r2SCAN run on LiTlCl2 in Cmcm finished: shear modulus = 7.9 GPa, Young's modulus = 21 GPa